| Compound | Space group | Case | Functional | Remark | Result |
|---|---|---|---|---|---|
| a-Si₃N₄ slab terminated by NH₂ (4.3 nm⁻²) and NH (4.3 nm⁻²) | - | reaction C4H11O3Si* + H* → C4H10 + H2O3Si* at a full inhibitor layer of butyltrihydroxysilane (bound by Si(nBu)(OH)3 + NH2* → SiC4H11O3* + NH3; 3.4 per nm²), 1.16 nm² of surface per supercell | transition-state theory on r²SCAN+rVV10 | this method missed its lab check on layers' densities and losses; its edge-sharing tetrahedra may be unusually reactive; one patch of a glass that a learned potential made; the slab has a lower form | Arrhenius activation energy of the forward reaction (250 °C) 2.93 eV; log10 of the prefactor of the forward reaction in s⁻¹ (250 °C) 12.3; log10 of the rate constant of the forward reaction in s⁻¹ (250 °C) -15.9; log10 of the reverse rate constant in s⁻¹ (250 °C) -19.7 |
| corundum (aluminium oxide) | - | Y_Al defect, total magnetization (μB): 1 for q = +1, 0 for q = 0 | r2SCAN | one charge would lose its carrier to a band; depends on the cell's size | mass-weighted displacement ΔQ between the charge states (+1/0) 0.52 amu^½ Å; largest displacement of an atom between the charge states (+1/0) 0.04 Å |
| loss of one H atom from adsorbed CH₃C(O)CHCHCHCH to the Ir(111) surface, leaving CH₃C(O)CHCCHCH* and H* | - | - | harmonic transition-state theory on RPBE//rev-vdW-DF2 | - | log10 of the forward rate constant in s⁻¹ (200 °C) 9.3; log10 of the forward rate constant in s⁻¹ (300 °C) 10.1; log10 of the forward rate constant in s⁻¹ (400 °C) 10.6; log10 of the backward rate constant in s⁻¹ (300 °C, per site at unit coverages) 6.3 |
| orthorhombic CoVB₃ | Cmcm | r2SCAN cell and atomic positions, with b > a > c | HSE06 | - | ballistic conductance per area (across the (001) plane) 0.638 ×10¹⁵ S/m²; ballistic conductance per area (across the (100) plane) 0.634 ×10¹⁵ S/m²; ballistic conductance per area (across the (010) plane) 0.318 ×10¹⁵ S/m²; ballistic conductance per area (across the (110) plane) 0.627 ×10¹⁵ S/m²; ballistic conductance per area (across the (101) plane) 0.611 ×10¹⁵ S/m²; ballistic conductance per area (across the (011) plane) 0.632 ×10¹⁵ S/m² |
| gaseous PH2(NEtMe)⁺ | - | doublet, cation of: (ethylmethylamino)phosphine | ωB97X-D3(BJ) | - | zero-point energy 3.529 eV |
| amorphous indium gallium oxide with an atomic In:Ga ratio of 1:2 | - | In atom (bonded to 5 O; 3.72 Å from the defect) at interstitial H (charge +1; as a hydroxyl; nearest metals Ga at 2.3 Å, In at 2.5 Å, Ga at 2.7 Å, Ga at 2.8 Å and In at 3.1 Å) | r2SCAN | not checked against measurements; a learned potential made the glass; without the cell's charged background, about 0.2 eV higher per unit of positive charge; with the core hole its sign may differ | initial-state In 1s binding-energy shift (relative to its element's mean in the defect-free film) -0.04 eV; initial-state In 1s binding-energy shift (relative to the same atom without the defect) 0.12 eV |
| surface reaction CH₃C(CH)NC(ads) + O(ads) → CH₃C(C)NC(ads) + OH(ads) on Ni(111) | - | - | harmonic transition-state theory on r²SCAN+rVV10//rev-vdW-DF2 | the same calculation in rev-vdW-DF2 missed its lab check on barriers | log10 of the forward rate constant in s⁻¹ (200 °C, per site at unit coverages) 1.7; log10 of the forward rate constant in s⁻¹ (300 °C, per site at unit coverages) 3.7; log10 of the forward rate constant in s⁻¹ (400 °C, per site at unit coverages) 5.2; log10 of the backward rate constant in s⁻¹ (300 °C, per site at unit coverages) 3.2 |
| amorphous indium zinc oxide with an atomic In:Zn ratio of 1:3 | - | Zn atom (bonded to 4 O; 3.68 Å from the defect) at interstitial H (charge -1; as H on metal; nearest metals Zn at 1.8 Å, Zn at 1.9 Å, In at 2.1 Å, Zn at 2.9 Å and Zn at 3.0 Å) | HSE06 on r²SCAN geometries | such values missed their lab check; a learned potential made the glass; usually not the lowest form at this charge | quadrupole coupling C_Q of ⁶⁷Zn 31.3 MHz |
| atomic N adsorbed on diamond(100)-(2×1), with one H on each dimer atom | - | coverage 0.99 per nm², reacted: NH (with H from the surface, on C) | RPBE-D3//r²SCAN+rVV10 | not checked against measurements; other products may be lower | reactive adsorption energy from the gas (negative if exothermic) -3.09 eV |
| monoclinic P21/c HfO₂ with 6.25% cation-site Ba doping and 3.12% of O sites vacant for charge compensation | - | epitaxially strained to the (001) plane of the polar phase at +2% biaxial strain, in its own lowest-energy orientation, single Hf₃₀Ba₂O₆₂ SQS | LDA | not checked against measurements | mean static permittivity (at fixed strain) 18.3; static permittivity normal to the film (at fixed strain, with its long axis in the film's plane and its twofold axis in the film's plane) 21.0; mean optical permittivity 4.91; lowest principal static permittivity (at fixed strain) 15.7; middle principal static permittivity (at fixed strain) 18.1; highest principal static permittivity (at fixed strain) 21.1 |
| Ge-doped InAs (F-43m, 2.8×10²⁰ cm⁻³, 1.56% of As sites substituted) | - | ordered neutral dopants, r2SCAN+rVV10 lattice parameters of the pristine host, spin-orbit coupling neglected | TASK on r²SCAN geometries | not checked against measurements | shift on doping of the lowest level into which the valence band edge splits -0.343 eV; spectral weight of the lowest level into which the valence band edge splits 10 %; shift on doping of the second-lowest level into which the valence band edge splits 0.082 eV; spectral weight of the second-lowest level into which the valence band edge splits 90 % |
| amorphous In-Ga-Zn oxide (In:Ga:Zn = 2:3:1) | - | In atom (neighbours O at 2.09, 2.10, 2.10 and 2.25 Å; nearest metal Ga at 3.21 Å; 2.03 Å from the defect) with the most spin in its sphere at an O vacancy holding one H (charge 0; as H on metal; the missing O was bonded to 2 In, 1 Ga and 1 Zn; nearest metals In at 1.9 Å, In at 2.0 Å, In at 2.6 Å, In at 2.8 Å and Ga at 3.4 Å) | LAK on r²SCAN geometries | a learned potential made the glass; this form is never the stable one in HSE06 | net s spin on the atom (in its PAW sphere) 0.064 electrons; net p spin on the atom (in its PAW sphere) 0.039 electrons; net d spin on the atom (in its PAW sphere) 0.012 electrons |
| CuAu-ordered AlGaAs₂ | - | Zr_Ga defect, alloy with ordered site occupancies | HSE06 | - | distance from the Zr atom to its nearest neighbour, As (charge +1) 2.58 Å; displacement of the Zr atom from the lattice site (charge +1) 0.04 Å; distance from the Zr atom to its nearest neighbour, As (charge 0) 2.59 Å; displacement of the Zr atom from the lattice site (charge 0) 0.03 Å |
| [SnF₃(OH)(H₂O)₂](aq) + HF(aq) = [SnF₄(H₂O)₂](aq) + H₂O | - | - | ωB97M-V/SMD//B3LYP-D4 with 12 explicit outer waters | not checked against measurements, and ωB97M-V/SMD's mean absolute error on binding constants is 1.8 log units | log10 of the equilibrium constant at 25 °C 2.8; standard Gibbs energy of reaction at 25 °C -16.3 kJ/mol |
| H-terminated Si(001)-(2×1) | - | reaction H* + H* → H2(g) (recombinative desorption) at facing atoms of two dimer rows (Ge-H and Ge-H), slab model with a 2.36 nm² lateral cell | rev-vdW-DF2//r²SCAN+rVV10 | not checked against measurements | reaction energy (to the separated products) 1.64 eV |
| monoclinic Al₇ScN₈ | Cm | Ni_Sc defect, alloy with ordered site occupancies | HSE06 | this method missed its lab check | highest stable charge 1 e; lowest stable charge -2 e |